Simulation summary

## interstitial O near the interface of amorphous Al2O3 on amorphous InGa3Zn2O8, 2.9 Å into the amorphous Al2O3 from interface 2, bonded to 2 O at charge +2, bonded to 3 Al at charge -2
TASK results
remark: one site in one model; a metastable level in HSE06; the same calculation in HSE06 missed its lab check
0/-1 trap level above the valence band edge of amorphous InGa3Zn2O8: 1.21 eV
-1/-2 trap level above the valence band edge of amorphous InGa3Zn2O8: 1.42 eV

## OH/NH-covered β-Si3N4(0001), with 6.0 OH nm⁻² and 6.0 NH nm⁻², reaction Ru(acac)2(CO)2 → Ru(acac)2(CO)* + CO (Ru(acac)2(CO)2 = bis(acetylacetonato)dicarbonylruthenium), surface cell area 1.50 nm², p = 10 Pa
transition-state theory on ωB97M-V//r2SCAN+rVV10 results
remark: r2SCAN+rVV10 missed its lab check on sticking probabilities; a lower path may exist; the saddle may be that of another motion; the slab has a lower form; with estimated vibrations
log10 of the rate constant from the adsorbed state in s⁻¹ at 250 °C: -3.9

## polar Pca2₁ phase of HfO2 with 6.25 cat.% Gd and compensating vacancies on 1.56% of O sites, (111)-oriented film, ε = +1% (biaxial), one Hf30Gd2O63 special quasirandom structure, monodomain, x1 along the long cell axis, x3 along P referenced to fluorite
GGA-PBEsol results
remark: not checked against measurements
elastic tensor component C44: 82 GPa
elastic tensor component C55: 71 GPa
elastic tensor component C66: 109 GPa

## CH3NCH2 on Al/Co-terminated CoAl(110)
detailed balance with unit sticking on r2SCAN+rVV10//rev-vdW-DF2 results
remark: the same calculation in rev-vdW-DF2 missed its lab check on binding energies; the slab's lower magnetic state isn't used
log₁₀ of the desorption rate coefficient in s⁻¹ at 200 °C: -6.7
log₁₀ of the desorption rate coefficient in s⁻¹ at 300 °C: -2.4
log₁₀ of the desorption rate coefficient in s⁻¹ at 400 °C: 0.6

## ZnInGaO4 (R3m, rhombohedral), Fe_{In}, ordered structure, neutral defect with 5 unpaired electrons, defect concentration 1×10²⁰ cm⁻³, T = 300 K, RTA
HSE06 (partly with r2SCAN force constants) + T-matrix and Boltzmann transport results
remark: the same calculation in r2SCAN missed its lab check; leaves out scattering by the defect's spin or reorientation; the real, disordered material conducts heat much less well
phonon frequency at 50% cumulative lattice thermal conductivity: 1.8 THz
mean free path below which phonons carry 50% of the heat: 180 nm

## the gas-phase protolysis MoO2Cl2 + HN(CH3)2 → MoO2(N(CH3)2)Cl + HCl
transition-state theory with Eckart tunneling on ωB97M-V//ωB97X-D3(BJ) results
remark: this method missed its lab check on rates
log10 of the fraction of collisions leading to reaction at 100 °C (high-pressure limit): -10.8
log10 of the fraction of collisions leading to reaction at 200 °C (high-pressure limit): -9.7
log10 of the fraction of collisions leading to reaction at 300 °C (high-pressure limit): -8.9
log10 of the fraction of collisions leading to reaction at 400 °C (high-pressure limit): -8.3

## wurtzite GaN with Mg on 25% of the cation sites and Nb on 12.5% of the cation sites, stress-free, one quasi-random Ga30Mg12Nb6N48 cell, lowest unconstrained path found for polarization reversal in 48 formula units
r2SCAN+rVV10 results
volume per cation site (TS): 24.48 Å3
c/a ratio at the transition state: 1.614
calculated E_gap (at the transition state): 1.7 eV

## noncentrosymmetric orthorhombic Pca2₁ polymorph of HfO2, (001) film, +2% biaxial strain, lowest-barrier unconstrained switching path found, 32 f.u.
GGA-PBEsol results
remark: not checked against measurements; the path passes a structure below both polar states; its saddle is one of uniform reversal
ferroelectric switching barrier: 26.7 meV per formula unit

## Ru2Al3 (I4/mmm, tetragonal), Si_{Al}, Al 2a site
PBEsol + defect scattering theory results
remark: not checked against measurements
average residual resistivity per at.% over crystal directions, dilute limit: 1.92 μΩ cm per at.%

## the reaction Zn(N(CH3)2)* → Zn* + N(CH3)2* on Mo(110)
harmonic transition-state theory on optB88-vdW//rev-vdW-DF2 results
remark: the same calculation in rev-vdW-DF2 missed its lab check on barriers; the saddle has no imaginary mode on a rigid slab; the barrier may be too low, as DFT didn't follow the whole path
log10 of the forward rate constant in s⁻¹ at 200 °C: 13.0
log10 of the forward rate constant in s⁻¹ at 300 °C: 13.0
log10 of the forward rate constant in s⁻¹ at 400 °C: 13.1
log10 k_b (s⁻¹ per site, unit coverages) at 300 °C: 8.1

## sapphire (Al2O3), interstitial gallium (Ga_{i}) diffusion, path: the lowest for long-range travel, charge +1
HSE results
remark: not checked against measurements
activation energy for migration: 1.84 eV

## supported Au_2 cluster on a single layer of WSe2, unreacted adsorbed state
GGA-PBEsol results
remark: the same calculation in r2SCAN+rVV10 missed its lab check
energy of the heaped or upright form less the flat-lying form: -0.31 eV

## clean W(100), one impact of a neutral 25 eV He atom, incident along the normal, on a line that passes 1.36 Å from W at the top and 1.23 Å from W 1.5 Å below the top, slab at 0 K, at the moment of the greatest force on the projectile
r2SCAN+rVV10 on r2SCAN geometries results
remark: not checked against measurements; one trajectory, not a mean
PE vs. resting slab + distant projectile: 15.96 eV

## non-crystalline Ga2O3, Ga atom (bonded to 4 O; 3.84 Å from the defect) at an O vacancy (charge 0; the missing O was bonded to 3 Ga; nearest metals Ga at 1.3 Å, Ga at 1.8 Å, Ga at 1.9 Å, Ga at 3.2 Å and Ga at 3.4 Å)
HSE06 on r2SCAN geometries results
remark: such values missed their lab check; a learned potential made the glass; includes a lasting rearrangement of the glass
⁷¹Ga C_Q: -9.1 MHz

## interstitial Rh in amorphous Ru37Ta37N26, geometry-optimized from the largest cavities, site average
r²SCAN results
remark: not checked against measurements; a learned potential made the glass
heat of solution relative to bulk Rh: 0.77 eV

## Cu (Fm-3m, cubic), (111) surface, non-reconstructed
r2SCAN+rVV10 on rescaled PBEsol geometries results
remark: not checked against measurements
E_surf: 1.8 J/m2
measured: Cu (Fm-3m): mean surface energy 1.6 J/m² (solid just below melting point, approximate)

## N at the Σ5(001) twist GB in fcc Rh, interstitial solute, N/A = 2.77 nm⁻²
PBEsol + Landauer transport results
remark: the same calculation in r2SCAN missed its lab check on pure metals' clean boundaries; may not be converged
additional specific resistance due to the solute: 0.048 fΩ m²
ASR (area-specific resistance): 0.470 fΩ m²
average reflection probability R: 52.6 %
Landauer G/A: 1.119 ×10¹⁵ S/m²

## gas-phase dissociation AcOMe → CH3OC(O)CH2 + H, parent molecule: methyl acetate
B2GP-PLYP-D3(BJ)//ωB97X-D3(BJ) results
remark: not checked against measurements
bond dissociation energy (BDE) at 0 K: 4.11 eV

## isolated neutral F–La diatomic system, lowest state found, referenced to the free atoms
scalar-relativistic MP2 results
remark: not checked against measurements
interaction potential at an internuclear distance of 0.6 Å: 551.1 eV
interaction potential at an internuclear distance of 0.7 Å: 336.7 eV
interaction potential at an internuclear distance of 0.8 Å: 200.6 eV
interaction potential at an internuclear distance of 0.9 Å: 116.9 eV
interaction potential at an internuclear distance of 1 Å: 67.40 eV
interaction potential at an internuclear distance of 1.1 Å: 38.25 eV

## silicon–carbon bond cleavage by the F⁻ ion in water for SiC or SiCO modeled as the cluster Si(CH2SiH3)2(OH)-CH2SiH3, plus 3 explicit H2O, etchant conc. 1 M, proceeding associatively
ωB97M-V/SMD//B3LYP-D4 results
remark: this method missed its lab check
relative Gibbs energy of the pre-reactive complex (25 °C, separated reactants as zero): 22.0 kJ/mol
Gibbs energy of the addition intermediate at 25 °C measured from the isolated reactants: 64.3 kJ/mol
Gibbs free energy of TS2 (Si–C bond cleavage with H transfer) relative to the separated reactants at 25 °C: 145.2 kJ/mol
G(product complex) − G(separated reactants) at 25 °C: -42.5 kJ/mol

## single Au atom adsorbed on a suspended 2H-WS2 monolayer
HSE results
remark: not checked against measurements
binding energy of the free neutral atom to the sheet (positive if bound): 0.38 eV

## SiF4 on a Ge(100)-(2×1) slab whose dimer atoms each carry one Cl, undissociated, 0.78 molecules/nm²
r2SCAN+rVV10 results
closest nonbonded contact between adsorbate Si and surface Cl: 3.48 Å
largest Si-F bond length change, adsorbed minus free molecule: 0.011 Å

## bare Ge(001)-2×1 surface, neutral Ga atom on Ge's site, in-plane supercell area 1.28 nm²
r2SCAN+rVV10 results
remark: this method missed its lab check; may include the trapping of the dopant's carrier
E(layer 6) − E(layer 9): -0.01 eV

## gas-phase protolysis Pt(MeCp)(CH3)3 + N2H4 → Pt(NH2NH)(MeCp)(CH3)2 + CH4
PW6B95-D3(BJ)//ωB97X-D3(BJ) results
remark: the same calculation in ωB97M-V missed its lab check on activation energies
Δ‡H at 298 K (singlet PES, referenced to separated reactants): 178.5 kJ/mol

## the reaction SiCl3I* → SiCl2I* + Cl* on Si-terminated tetragonal WSi2(112)
rev-vdW-DF2 results
remark: this method missed its lab check
energy barrier for the surface reaction from the adsorbed initial state: 0.51 eV
apparent activation energy relative to the gas-phase reactant: -0.01 eV

## (La, Al) co-substituted perovskite SrTiO3 (1 La on Sr sites and 1 Al on Ti sites per 4 formula units), lowest-energy configuration found, (001) film under 0% biaxial strain, space group P1, pseudocubic axes with a ≤ b
DFT-LDA results
remark: not checked against measurements; for one orientation of the dopants; the cell is polar, so this may be a frozen ferroelectric's response; omits the quantum motion that keeps real SrTiO3 non-polar; includes local shifts around the defects
P_ion (formal charges): 2.4 μC/cm2

## Mo(CO)6 on Si(111) terminated by one H atom per surface Si atom, undissociated, 0.87 molecules/nm²
CCSD(T)-corrected RPA+rSE//r2SCAN+rVV10 results
remark: not checked against measurements
E_ads (negative for stable adsorption): -0.30 eV

## gas-phase reaction Se(iBu)2 → SeH(iBu) + Me2C=CH2
r2SCAN-D4//PBE0-D3(BJ) results
remark: not checked against measurements
heat of reaction at 298 K (ΔH, negative if exothermic): 74.0 kJ/mol

## gas-phase dissociative ionization e⁻ + LaCl2(NMe2) → LaCl(NMe2) + Cl⁺ + 2 e⁻
B2GP-PLYP-D3(BJ)//ωB97X-D3(BJ) results
remark: not checked against measurements
thermochemical threshold at 0 K: 18.24 eV

## a Si dangling bond (backed by two Si and one O) with added Cl near the interface of HfO2 on Si(001), 0.6 Å into the Si from interface 2, the lower (001) face of Si against HfO2
HSE results
remark: one site in one model; shallow levels aren't counted; a lower structure may be missing
thermodynamically stable charge state across the entire band gap of Si: 0.00 e

## H* on Ir(111) with 6.8 pre-adsorbed I* per nm², slab cell with a surface area of 1.03 nm²
rev-vdW-DF2 results
net Bader charge of the adsorbate: -0.06 e
work-function difference between the surface with and without the adsorbate: 0.02 eV
highest unscaled harmonic adsorbate frequency ω_max: 1441 cm^-1

## OH-terminated m-ZrO2(-111) (4.5 bridging OH nm⁻²), O atom (in C5H9O2; bonded to C, and to Zr of the surface; accepting an H bond from O; one of 2 alike) of reacted tBuCOOH (split into C5H9O2 (on Zr) and H (on O)), coverage = 0.75/nm2
r2SCAN on r2SCAN+rVV10 geometries results
remark: other products may be lower
Q_Bader of O (ground state): -1.27 e
Bader charge of O with the core hole (hole charge included): -0.74 e
adsorbate's uptake of Bader electrons in response to core ionisation (overstates the charge transfer): 0.19
initial-state O 1s CLS range over like atoms (max − min): 0.10 eV